Within vdW-DF-cx, Nb₃Rh (space group #225) is found to have a density of states within about 0.2 eV of the Fermi level of 0.670 states/eV per atom and a mean Fermi velocity of 3.629 10⁵ m/s.
Within DFT-PBEsol, CaFe₂Al₃ (space group #123) (remark: doubtful: it relaxed to a cell whose proportions differ from the given one's by over 8%) is found to have a density of states within about 0.2 eV of the Fermi level of 0.905 states/eV per atom, a spin polarisation near the Fermi level of -55.77 % and a largest spin moment on one atom of 0.580 μB.
Within DFT-r2SCAN, TiW₅Sb₂ (space group #115) is found to have a density of states within about 0.2 eV of the Fermi level of 0.499 states/eV per atom.
Within DFT-PBEsol, InB₃Sb₂As₂ (space group #38) ((001)-plane biaxial strain: -4.5%, cell clamped out of plane) is found to have a density of states within about 0.2 eV of the Fermi level of 0.190 states/eV per atom, an energy relative to the unstrained cell of 51.72 meV/atom and a mean in-plane stress, positive in tension of -10.64 GPa.
Within DFT-r2SCAN, HfTiCu (space group #129) is found to have a density of states within about 0.2 eV of the Fermi level of 0.502 states/eV per atom, a Drude plasma energy (mean over directions) of 3.195 eV, a Drude plasma energy (in the basal plane) of 3.538 eV, a resistivity times mean free path, ρλ (mean over directions) of 19.13 10⁻¹⁶ Ω m², a resistivity times mean free path, ρλ (in the basal plane) of 15.65 10⁻¹⁶ Ω m² and a resistivity times mean free path, ρλ (along c) of 34.47 10⁻¹⁶ Ω m².
Within DFT-PBEsol, MoGa₃ (space group #221) is found to have a density of states within about 0.2 eV of the Fermi level of 0.734 states/eV per atom, a mean Fermi velocity of 4.474 10⁵ m/s, a spin polarisation near the Fermi level of 6.51 % and a largest spin moment on one atom of 0.891 μB.
Within DFT-HSE06, Mo₂Co₃Pt (space group #187) is found to have a density of states within about 0.2 eV of the Fermi level of 0.660 states/eV per atom, a spin polarisation near the Fermi level of -17.70 % and a largest spin moment on one atom of 2.139 μB.
CrFeCoPb (space group #216) was studied in DFT (LDA), where its density of states within about 0.2 eV of the Fermi level equals 0.960 states/eV per atom, its mean Fermi velocity equals 1.388 10⁵ m/s, its spin polarisation near the Fermi level equals 88.26 % and its largest spin moment on one atom equals 1.844 μB.
Ga2AlPSb2 (space group I-4m2) was studied in DFT (LDA), where its density of states within about 0.2 eV of the Fermi level equals 0.367 states/eV per atom.
Within r2SCAN+SOC, TaRu₅Si₄ (space group #123) (ε_biax = -0.75% in the (110) plane) is found to have a density of states within about 0.2 eV of the Fermi level of 0.340 states/eV per atom and a mean in-plane stress, positive in tension of -3.053 GPa.
MoGe (space group #63) was studied in DFT-r2SCAN, where its density of states within about 0.2 eV of the Fermi level equals 0.550 states/eV per atom, its mean Fermi velocity equals 3.729 10⁵ m/s, its Drude plasma energy (mean over directions) equals 4.010 eV and its resistivity times mean free path, ρλ (mean over directions) equals 13.80 10⁻¹⁶ Ω m².
Within DFT-HSE06, V₂CuS₄ (space group #44) (at 10 GPa) is found to have a density of states within about 0.2 eV of the Fermi level of 0.425 states/eV per atom.
Pd2InHf (space group P4/mmm) (on the lattice of Pd2InAl) was studied in DFT-HSE06, where its density of states within about 0.2 eV of the Fermi level equals 0.457 states/eV per atom and its mean Fermi velocity equals 6.019 10⁵ m/s.
TiNiAl₂ (space group #63) was studied in DFT (LDA) (remark: doubtful: the average over energy may be far from the value at the Fermi level itself, and can even change the other way), where its density of states within about 0.2 eV of the Fermi level equals 0.553 states/eV per atom.
Within DFT-HSE06, RhCu (space group #141) is found to have a density of states within about 0.2 eV of the Fermi level of 0.551 states/eV per atom and a mean Fermi velocity of 3.336 10⁵ m/s.
Within DFT-HSE06, β-MgAgSb (space group P4/nmm) (+2.25% biaxial strain in the (100) plane, other dimensions held) is found to have a density of states within about 0.2 eV of the Fermi level of 0.115 states/eV per atom, an energy relative to the unstrained cell of 9.517 meV/atom and a mean in-plane stress, positive in tension of 2.893 GPa.
Within DFT (LDA), HfSn2 (space group Cmcm) (-0.75% biaxial strain in the (001) plane) is found to have a density of states within about 0.2 eV of the Fermi level of 0.377 states/eV per atom.
Sn₅Ge₂Si₃ (space group #160) was studied in DFT-r2SCAN, where its density of states within about 0.2 eV of the Fermi level equals 0.120 states/eV per atom.
TiWCu (space group #129) was studied in DFT (LDA), where its density of states within about 0.2 eV of the Fermi level equals 0.524 states/eV per atom.
Within vdW-DF3-opt2, Ti₃MoSi₂ (space group #42) is found to have a density of states within about 0.2 eV of the Fermi level of 0.772 states/eV per atom.
Within PBEsol+SOC, L21 MnCo₂Sn (ε_biax = +3% in the (001) plane) is found to have a density of states within about 0.2 eV of the Fermi level of 0.376 states/eV per atom, a largest spin moment on one atom of 3.209 μB and a largest orbital moment on one atom, in size of 0.038 μB. In the lab, unstrained MnCo2Sn (L2_1, Fm-3m) shows an ordered moment of 3.6 μB (for Mn).
CrB-type CaSi (space group #63) was studied in DFT-HSE06, where its density of states within about 0.2 eV of the Fermi level equals 0.329 states/eV per atom and its mean Fermi velocity equals 4.217 10⁵ m/s.
V4Nb (space group R-3m) (at 12 GPa) was studied in rev-vdW-DF2, where its density of states within about 0.2 eV of the Fermi level equals 1.615 states/eV per atom.
ScRuRhGa (space group #216) was studied in HISS, where its density of states within about 0.2 eV of the Fermi level equals 0.383 states/eV per atom, its mean Fermi velocity equals 7.130 10⁵ m/s, its shear modulus (Hill average) equals 91.77 GPa, its Young's modulus (Hill average) equals 237.7 GPa, its elastic constant C11 equals 325.4 GPa and its elastic constant C12 equals 127.3 GPa.
NbCoPd (space group #44) was studied in DFT-r2SCAN, where its density of states within about 0.2 eV of the Fermi level equals 0.635 states/eV per atom and its mean Fermi velocity equals 3.083 10⁵ m/s.
Within MS0, SnGe (space group #12) is found to have a density of states within about 0.2 eV of the Fermi level of 0.425 states/eV per atom and a mean Fermi velocity of 10.30 10⁵ m/s.
Ge₆SiC (space group #160) (uniaxial strain ε = -0.5% along [0001]) was studied in GFN1-xTB (tight binding), where its density of states within about 0.2 eV of the Fermi level equals 0.130 states/eV per atom, its energy relative to the unstrained cell equals 0.224 meV/atom and its uniaxial stress, positive in tension equals -0.626 GPa.
La3Ge (space group Pm-3m) was studied in mTASK, where its density of states within about 0.2 eV of the Fermi level equals 1.005 states/eV per atom.
HgSnS2 (space group R-3m) was studied in r2SCAN+rVV10+SOC, where its density of states within about 0.2 eV of the Fermi level equals 0.167 states/eV per atom.
Within DFT-r2SCAN, TaNi₂In (space group #225) is found to have a density of states within about 0.2 eV of the Fermi level of 0.547 states/eV per atom, a mean Fermi velocity of 3.981 10⁵ m/s, a Drude plasma energy (mean over directions) of 4.095 eV and a resistivity times mean free path, ρλ (mean over directions) of 12.98 10⁻¹⁶ Ω m².
Within DFT-HSE06, AuGaSn (space group F-43m) (on the lattice of NiGaSn) is found to have a density of states within about 0.2 eV of the Fermi level of 0.198 states/eV per atom and a mean Fermi velocity of 12.90 10⁵ m/s.
Within DFT-HSE06, HfTiMo₂ (space group #123) is found to have a density of states within about 0.2 eV of the Fermi level of 1.019 states/eV per atom and a mean Fermi velocity of 4.611 10⁵ m/s.